Simulation summary

When the Ge_C–B_C complex in diamond (C) (charge 0, C3v symmetry) is calculated with HSE06 at r2SCAN's lattice, the mean distance from B to 3 C neighbours (for the defect's B) is 1.536 Å.